initially bare tetragonal SrTiO3(001), SrO-ended, after replacing 5.0 O per nm² by S, surface unit cell of 1.21 nm² | r2SCAN+rVV10 | mean Bader charge before the modification (surface Sr bonded to 3 S of the added atoms): 1.61 e | mean Bader charge after the modification (surface Sr bonded to 3 S of the added atoms): 1.55 e | mean length of the intact back bonds to O before the modification (surface Sr bonded to 3 S of the added atoms): 2.650 Å | mean length of the intact back bonds to O after the modification (surface Sr bonded to 3 S of the added atoms): 2.720 Å
F/Si(100), coverage 13.5 F nm⁻², adsorbed on the clean p(2×2) buckled-dimer reconstruction, surface unit cell of 1.18 nm² | r2SCAN+rVV10 (remark: a rebuilt layer, which a real surface needn't reach) | mean Bader charge before the modification (lifted surface Si bonded to 3 F of the added atoms): -0.35 e | mean Bader charge after the modification (lifted surface Si bonded to 3 F of the added atoms): 2.57 e
hydroxylated α-Al2O3(1-102), with 4.1 terminal OH and 4.1 bridging OH per nm², after adsorbing 6.6 HF per nm², 1.22 nm² cell | r2SCAN+rVV10 (remark: a rebuilt layer, which a real surface needn't reach; the starting surface has a lower form) | mean Bader charge before the modification (surface O bonded to 1 H of the added atoms): -1.58 e | mean Bader charge after the modification (surface O bonded to 1 H of the added atoms): -1.45 e | mean length of the intact back bonds to Al before the modification (surface O bonded to 1 H of the added atoms): 1.853 Å | mean length of the intact back bonds to Al after the modification (surface O bonded to 1 H of the added atoms): 1.982 Å